First-principles data

| crystal | method | remark | upper bound on log10(k∞/s⁻¹) at 200 °C | upper bound on log10(k∞/s⁻¹) at 300 °C | upper bound on log10(k∞/s⁻¹) at 400 °C |
|---|---|---|---|---|---|
| gas-phase reaction Zn(NH2)2 → Zn(NH2) + NH2 | a collision-limit estimate on PBE0-D3(BJ) | not checked against measurements | -19.9 | -13.3 | -8.7 |